Computed values

| Compound | Symmetry | Functional | Result | experiment |
|---|---|---|---|---|
| ordered Sr₀.₅Ca₀.₅CuP | P3̄m1 | HSE06 hybrid DFT | computed min. direct gap 1.33 eV; calculated density 4.45 g/cm3; E_hull (compound itself excluded from the hull) 1 meV per atom | - |
| CoMoI₆ | P1 | r²SCAN+U+rVV10 | enthalpy of formation -0.28 eV per atom | - |
| TlSnBr3 | R3 | r²SCAN+rVV10 | calculated density 4.83 g/cm3; E_hull (compound itself excluded from the hull) 89 meV per atom; atomization energy per atom 2.86 eV per atom | - |
| Na3Ag2Au7 | R-3m | r2SCAN meta-GGA | modulus of rigidity (G) 29 GPa; elastic modulus (E) 78 GPa | - |
| Co₂FeO₃F | Ima2 | r²SCAN+U+rVV10 | calculated density 5.19 g/cm3; E_hull (compound itself excluded from the hull) 36 meV per atom | - |
| FeNiPd2 | I4/mmm | r2SCAN meta-GGA | V/N 13.3 Å³/atom | - |
| Na3LaSb2 | Amm2 | r²SCAN+rVV10 | enthalpy of formation -0.81 eV per atom | - |
| tungsten carbide (WC) | Pm3̄m | r2SCAN meta-GGA | enthalpy of formation 0.69 eV per atom | WC (P-6m2): formation enthalpy -8.9 kcal/mol (298 K) |